First-principles data

Crystal & Space group & Case & Functional & Result \\
\hline
Sc$_3$NiRh$_2$Sn$_3$ & P-62m, #189 & - & r2SCAN meta-GGA & mean Sc Bader volume 11.0 Å³; mean Ni Bader volume 15.6 Å³; mean Rh Bader volume 23.7 Å³; mean Sn Bader volume 22.4 Å³ \\
SrCaTe$_2$ & R-3m, #166 & - & r²SCAN+rVV10 shifted to the HSE06 gap & RI (long-wavelength limit) 2.37; electronic part of the relative permittivity (ε$_{el}$) 5.62; n(589 nm) 2.54; long-wavelength birefringence 0.003; birefringence at a wavelength of 589 nm 0.005; optical absorption edge at 1 μm⁻¹ (direct transitions only) 3.36 eV \\
AgNiCrF₆ & P3̄1c & - & r²SCAN+U & site-averaged Ni spin moment (incl. induced contributions) 2 μB; site-averaged Cr spin moment (incl. induced contributions) 3 μB \\
Ac$_2$RuO$_5$ & I4/m, #87 & - & r2SCAN meta-GGA & effective mass of electrons along the crystallographic c axis 0.54 mₑ \\
BaCoOsO6 & P312 & - & r²SCAN+U shifted to the HSE06 gap & RI (long-wavelength limit) 2.45; electronic part of the relative permittivity (ε$_{el}$) 6.02; n(589 nm) 2.83; long-wavelength birefringence 0.280; birefringence at a wavelength of 589 nm 0.299; optical absorption edge at 1 μm⁻¹ (direct transitions only) 1.93 eV \\
Ni$_3$RhGe$_4$ & Pm, #6 & - & r2SCAN meta-GGA & per-atom electron population of the occupied Ni(3d) states 8.9; DOS-weighted average of E − E$_F$ over occupied Ni 3d states -2.38 eV; per-atom electron population of the occupied Rh(4d) states 8.4; DOS-weighted average of E − E$_F$ over occupied Rh 4d states -3.16 eV; per-atom electron population of the occupied Ge(4s) states 1.5; DOS-weighted average of E − E$_F$ over occupied Ge 4s states -9.11 eV \\
Ba$_3$Zn$_2$As$_4$ & C2/m, #12 & - & r²SCAN+rVV10 & C$_{11}$ 94.9 GPa; C$_{12}$ 27.2 GPa; C$_{13}$ 21.0 GPa; C$_{22}$ 77.4 GPa; C$_{23}$ 37.1 GPa; C$_{33}$ 81.5 GPa \\
PuHSe & P-6m2, #187 & - & r2SCAN meta-GGA & magnetic polarization J 1.09 T; spin polarization at the Fermi level 100 % \\
Ca$_2$Ti$_2$O$_5$Br$_2$ & I4/mmm, #139 & - & r²SCAN+rVV10 shifted to the HSE06 gap & refractive index for 589 nm light polarised normal to the c axis 2.10; refractive index n$_c$ at 589 nm 2.05 \\
HgNpCl$_3$ & P-1, #2 & - & r²SCAN+rVV10 & magnetization M 0.00 μB/atom \\
ScCrBr$_6$ & P-31c, #163 & - & r²SCAN+U+rVV10 shifted to the HSE06 gap & RI (long-wavelength limit) 2.07; electronic part of the relative permittivity (ε$_{el}$) 4.30; n(589 nm) 2.18; long-wavelength birefringence 0.072; birefringence at a wavelength of 589 nm 0.096; reciprocal dispersive power 12 \\
YMgAuZn & F-43m & - & r2SCAN meta-GGA & Mg–Au nearest-neighbor distance 2.96 Å; Y–Au nearest-neighbor distance 2.96 Å; Y–Zn nearest-neighbor distance 2.96 Å \\
AgInMoO$_5$ & C2/c, #15 & - & r2SCAN meta-GGA & electron effective mass along a direction 3° from [001] 0.82 mₑ; electron mass parallel to the b-axis 1.0 mₑ; electron effective mass at 3° from the normal to the bc plane 1.9 mₑ \\
Na2CeCl5 & Cmcm & - & r²SCAN+U & magnetization M 0.12 μB/atom \\
Ba$_2$AgGa$_4$Si$_3$ & P-4m2, #115 & - & r2SCAN meta-GGA & CIE L* 79; redness (a*) 2; CIE b* 0.00; CIELAB chroma C* 2 \\
CuPd$_3$O$_6$ & Cmmm, #65 & - & HSE06 hybrid DFT & maximum absolute local magnetic moment on Cu (atomic-sphere integration) 0.77 μB \\
ZrRu$_2$IrB & P4/mmm, #123 & 193Ir Mössbauer parameters & r2SCAN meta-GGA & δ(Ir) relative to metallic Ir 0.43 mm/s \\
Mn$_4$O$_7$F & P2$_1$, #4 & - & r²SCAN+U & unscreened plasma frequency 0.51 eV; v$_F$,rms 1.28 ×10⁵ m/s; ρ$_0$ × λ 260 ×10⁻¹⁶ Ω m²; ω$_p$,min 0.33 eV; maximum plasma energy ħω_p 0.63 eV; figure of merit ρλ along the optimal transport axis 181 ×10⁻¹⁶ Ω m² \\
C$_{14}$H$_{14}$CuIN$_2$O$_2$ & Pc, #7 & - & r²SCAN+rVV10 & per-atom electron population of the occupied C(2p) states 2.5; centre of gravity of the occupied C 2p states with respect to the top of the valence band -6.23 eV; per-atom electron population of the occupied O(2p) states 4.5; centre of gravity of the occupied O 2p states with respect to the top of the valence band -4.90 eV; per-atom electron population of the occupied I(5p) states 5.6; centre of gravity of the occupied I 5p states with respect to the top of the valence band -2.36 eV \\
TaNbWMo3 & P21/m & - & r2SCAN meta-GGA & Re(ε) at 633 nm -3.0; imaginary part of the dielectric constant at a wavelength of 633 nm 27 \\
Cs$_3$Na(CO$_3$)$_2$ & P-3m1, #164 & - & r²SCAN shifted to the HSE06 gap & RI (long-wavelength limit) 1.61; electronic part of the relative permittivity (ε$_{el}$) 2.59; n(589 nm) 1.62; long-wavelength birefringence 0.096; birefringence at a wavelength of 589 nm 0.102; reciprocal dispersive power 59 \\
Zr$_2$Rh & Cmcm, #63 & - & r2SCAN meta-GGA & Re(ε) at 633 nm -8.0; imaginary part of the dielectric constant at a wavelength of 633 nm 26 \\
SrLaMnFeO6 & Cm & - & r²SCAN+U & electric field gradient V$_{zz}$ at Sr -2.35 ×10²¹ V/m²; strontium electric field gradient (EFG) asymmetry parameter 0.57; abs(C$_Q$) for Sr 17.4 MHz; Sr NQR frequency ν$_{NQR}$ (highest line) 2.82 MHz; electric field gradient V$_{zz}$ at La -4.79 ×10²¹ V/m²; lanthanum electric field gradient (EFG) asymmetry parameter 0.68 \\
CuSnBr3 & C2/m & - & r²SCAN+rVV10 & computed minimum direct energy gap 1.59 eV; bandgap calculated with spin–orbit coupling (SOC) 1.52 eV \\